Q: What does TASK on r2SCAN+rVV10 geometries give for the short-circuited Ru(0001)/Pca2_1-Hf₀.₅Zr₀.₅O₂(111)/Ru(0001) heterostructure (6 cation planes thick, ordered alloy, hcp Ru strained to fit the film, abrupt single-domain model, polarization counted from cubic fluorite, with 1/2 O removed and 1/2 N added for each outermost cation at its top interface, polarized toward the top interface) (remark: not checked against measurements)?
A: The shift of the top interface's electron barrier from the stoichiometric interface's is -0.46 eV.

Task: estimate the RPBE on r2SCAN+rVV10 geometries result for the short-circuited W(110)/Pca2_1-Hf₀.₅Zr₀.₅O₂(001)/W(110) heterostructure (8 cation planes thick, ordered alloy, bcc W strained to fit the film, abrupt single-domain model, polarization counted from cubic fluorite, with 1 O added for each outermost cation at its top interface, polarized away from the top interface) (remark: not checked against measurements).
Answer: shift of the top interface's electron barrier from the stoichiometric interface's 0.43 eV

Task: estimate the LDA on r2SCAN+rVV10 geometries result for the short-circuited Mo(110)/Pca2_1-Hf₀.₅Zr₀.₅O₂(001)/Mo(110) heterostructure (single-domain ordered alloy film of 8 cation planes, atomically sharp contacts to bcc molybdenum strained to match it, P with respect to cubic fluorite, 1/2 additional hydrogen per outermost cation at the upper contact, polarized toward that contact) (remark: not checked against measurements).
Answer: shift of the top interface's electron barrier from the stoichiometric interface's 0.39 eV